DFT results

ordered Al0.5Ga0.5P0.5As0.25Sb0.25 (Cm), (100) in-plane biaxial strain of -1.5%, no out-of-plane cell relaxation by GGA-PBEsol (remark: doubtful) => average electron effective mass 0.29 m₀
Ni3O6Se (R3) by GGA-PBEsol (remark: not the ground state) => mean atomic volume 9.6 Å^3/atom